DFT results

Compound & Symmetry & Method & Remark & Computed bandgap [eV] \\
\hline
TlIn$_{3}$P$_{4}$ & P$\bar{4}$3m & hybrid DFT (HSE06) & - & 0.9 \\
HoInS$_{2}$ & R$\bar{3}$m & r2SCAN+rVV10 & 4f levels left out & 1.1 \\
BaSrBiTaO6 & Pc & hybrid DFT (HSE06) & - & 3.8 \\
TlIn$_{3}$(OH)$_{8}$F$_{4}$ & P$\bar{1}$ & HSE06+D3 & - & 3.6 \\
Li$_{2}$ScHfN$_{3}$ & R3m & hybrid DFT (HSE06) & - & 2.4 \\
Tl$_{2}$Ge$_{5}$S$_{6}$ & P2$_{1}$/c & DD-r2SCANH with spin-orbit coupling & - & 1.2 \\
Al$_{3}$O$_{4}$(OH) & P$\bar{1}$ & hybrid DFT (HSE06) & - & 7.5 \\
PdPtTe3 & P21/m & r2SCAN+rVV10 & - & 0.0 \\
Ge2S3 & R-3 & hybrid DFT (HSE06) & - & 2.5 \\
KNaSi$_{2}$O$_{5}$ & P$\bar{1}$ & r2SCAN+rVV10 & - & 4.9 \\
SbTe$_{2}$ & P3m1 & r2SCAN+D4 & - & 0.3 \\
LiMg$_{4}$RhF$_{12}$ & I4$_{1}$md & hybrid DFT (HSE06) & - & 4.4 \\